Simulation summary

SiO2 on Si3N4, interstitial O (charge -2; 2.6 Å into the amorphous Si3N4 from the interface; nearest its centre are O at 0.0 Å, Si at 1.6 Å and Si at 1.8 Å) in a stack
functional: PBEsol on HSE06 geometries
remark: atoms' shifts narrowly missed their lab check; one small model of the interface
initial-state N 1s binding-energy shift caused by the defect (one atom 2.8 Å from the defect's centre, the higher in value of 2 sorts there): -0.60 eV
initial-state N 1s binding-energy shift caused by the defect (one atom 2.9 Å from the defect's centre): -0.87 eV
initial-state N 1s binding-energy shift caused by the defect (one atom 3.0 Å from the defect's centre): -0.89 eV
initial-state Si 2p binding-energy shift caused by the defect (one atom 3.0 Å from the defect's centre): -0.88 eV
initial-state Si 2p binding-energy shift caused by the defect (mean over 2 atoms 3.2 Å from the defect's centre): -0.87 eV
initial-state Si 2p binding-energy shift caused by the defect (one atom 3.3 Å from the defect's centre): -1.33 eV